According to MACE-MPA-0 (machine-learned potential), BaHf₂O₆Sn (space group Pmm2) has a lowest zone-centre optic mode frequency (negative when imaginary) of 10.67 cm⁻¹.

At the r2SCAN meta-GGA level, ordered Hg₀.₅Zn₀.₅Se₀.₅Te₀.₅ (space group P3m1) (+3% (112̄0) biaxial strain) shows a lowest zone-centre optic mode frequency (negative when imaginary) of 30.36 cm⁻¹.

At the PBE+D3 level, PbAlS2F (space group P4/mmm) (+4.5% shear strain between [001] and [100]) (remark: doubtful) shows a lowest zone-centre optic mode frequency (negative when imaginary) of -43.74 cm⁻¹.

According to PET-OMat-S (machine-learned potential), Ge₂IrPd (space group P2₁) has a lowest zone-centre optic mode frequency (negative when imaginary) of 65.20 cm⁻¹.

According to EAM (force field), hcp Co (space group P63/mmc) has a lowest zone-centre optic mode frequency (negative when imaginary) of 163.5 cm⁻¹.

According to DFT (PBEsol), LiTaO₃ (lithium metatantalate) (space group Cmcm) has a lowest zone-centre optic mode frequency (negative when imaginary) of 66.22 cm⁻¹.

At the MACE-MPA-0 (machine-learned potential) level, TiSiO₄ (titanium orthosilicate) (space group Pmma) shows a lowest zone-centre optic mode frequency (negative when imaginary) of -104.0 cm⁻¹.

At the DFT (PBEsol) level, CsCl-type ruthenium monosilicide (space group Pm3̄m) (-4.5% strain applied along the [001] axis) shows a lowest zone-centre optic mode frequency (negative when imaginary) of 259.9 cm⁻¹.

According to DFT (PBEsol), Te₂TlY (space group I4/mcm) has a lowest zone-centre optic mode frequency (negative when imaginary) of 27.25 cm⁻¹.

According to DFT (PBEsol), an isolated sheet of HfSSe has a lowest zone-centre optic mode frequency (negative when imaginary) of 107.4 cm⁻¹.

At the DFT (PBE) level, CaO₆PbZr₂ (space group Cmmm) shows a lowest zone-centre optic mode frequency (negative when imaginary) of -116.7 cm⁻¹.

At the SevenNet-l3i5 (machine-learned potential) level, ZrTi3O8 (space group Cmmm) (+4.5% shear strain between [100] and [010]) shows a lowest zone-centre optic mode frequency (negative when imaginary) of -139.9 cm⁻¹.

At the PET-OMat-S (machine-learned potential) level, AuGaSi (space group F4̄3m) shows a lowest zone-centre optic mode frequency (negative when imaginary) of 77.78 cm⁻¹.

At the r2SCAN meta-GGA level, titanium(IV) oxide-II (space group Pbcn) (-1.5% strain applied along the [001] axis) shows a lowest zone-centre optic mode frequency (negative when imaginary) of 151.1 cm⁻¹.

According to PET-OMat-S (machine-learned potential), Hf₂NbO₈Sn (space group Amm2) has a lowest zone-centre optic mode frequency (negative when imaginary) of -47.07 cm⁻¹.

According to SevenNet-l3i5 (machine-learned potential), ordered InGa₀.₅Al₀.₅O₃ (space group Cm) has a lowest zone-centre optic mode frequency (negative when imaginary) of 67.96 cm⁻¹.

At the AM05 level, rhombohedral germanium(II) selenide shows a lowest zone-centre optic mode frequency (negative when imaginary) of 82.38 cm⁻¹.

According to SevenNet-l3i5 (machine-learned potential), W3ReO12 (space group Pmm2) has a lowest zone-centre optic mode frequency (negative when imaginary) of -66.26 cm⁻¹.

According to PET-MAD-S 1.6 (machine-learned potential), W2MoC2Si (space group Amm2) has a lowest zone-centre optic mode frequency (negative when imaginary) of 91.25 cm⁻¹.

According to r2SCAN meta-GGA, MgSeO4 (space group Cmcm) has a lowest zone-centre optic mode frequency (negative when imaginary) of 120.6 cm⁻¹.

According to DFT (PBE), GeSiTa (space group I4mm) (remark: doubtful: differences from other cells or methods may come from unequal k-meshes, smearings or other settings) has a lowest zone-centre optic mode frequency (negative when imaginary) of 174.3 cm⁻¹.

At the DFT-LDA level, pyrite-type magnesium dioxide (+1% (110) biaxial strain) shows a lowest zone-centre optic mode frequency (negative when imaginary) of 218.7 cm⁻¹, a one-third of the trace of the high-frequency dielectric tensor of 3.012 and a mean long-wavelength refractive index of 1.736.

At the MACE-MPA-0 (machine-learned potential) level, O₆SeW (space group P4/mmm) shows a lowest zone-centre optic mode frequency (negative when imaginary) of -362.3 cm⁻¹.

At the DFT (PBE) level, α-quartz BeF2 (space group P3121) shows a lowest zone-centre optic mode frequency (negative when imaginary) of 79.14 cm⁻¹, a one-third of the trace of the high-frequency dielectric tensor of 1.774, a mean long-wavelength refractive index of 1.332 and an optical birefringence (extraordinary minus ordinary) of 0.003. When BeF2 (amorphous, glass) is measured, the refractive index is 1.27 (at 589 nm).

At the r2SCAN meta-GGA level, BiCsO₂ (space group C2/c) (lattice fixed to that of RbBiO₂) shows a lowest zone-centre optic mode frequency (negative when imaginary) of 48.33 cm⁻¹.

At the r²SCAN+D3(BJ) level, HfGeO₄ (hafnium germanate) (space group Cmmm) shows a lowest zone-centre optic mode frequency (negative when imaginary) of 133.4 cm⁻¹.

At the DFT (PBE) level, WP (space group P-6m2) shows a lowest zone-centre optic mode frequency (negative when imaginary) of 390.5 cm⁻¹.

According to PET-OMAD-S (machine-learned potential), Al₂AsInP₂ (space group Imm2) has a lowest zone-centre optic mode frequency (negative when imaginary) of 75.23 cm⁻¹.

At the MACE-MPA-0 (machine-learned potential) level, As₄In₅N (space group R3m) shows a lowest zone-centre optic mode frequency (negative when imaginary) of 28.88 cm⁻¹.

According to DFT-LDA, AlAs₂B (space group R3m) (-1.5% strain applied along the [0001] axis) has a lowest zone-centre optic mode frequency (negative when imaginary) of 82.77 cm⁻¹.

According to PET-OMAD-S (machine-learned potential), Al2ScInN4 (space group R3m) has a lowest zone-centre optic mode frequency (negative when imaginary) of 117.7 cm⁻¹.

According to PBEsol+D3, AgAlSeS (space group I212121) (-3% biaxial strain in the (001) plane) has a lowest zone-centre optic mode frequency (negative when imaginary) of -30.10 cm⁻¹.